Calculated properties

Formula & System & Method & Remark & Result \\
\hline
Sn(NMe2)4 adsorbed on GaN(0001), with OH on three in four of the top Ga atoms and H2O on the rest & coverage 0.95 per nm², intact & r2SCAN+rVV10 & the slab has an unscreened polarization field; the surface is metastable, as it has a lower form & smallest H-acceptor separation among surface-donated O-H···N hydrogen bonds 1.91 Å; largest Δr(Sn–N) upon adsorption 0.026 Å; largest Δr(C–N) upon adsorption 0.013 Å \\
clean GaP(110) & etch step (*P)2(*PH)GaCl → the surface without it + GaCl(g) (GaCl leaving; once the site has reacted with 1 HCl), 1.25 nm² cell & r2SCAN+rVV10 & not checked against measurements & E_rxn to the isolated products 3.31 eV; desorption energy of the product molecule 1.30 eV \\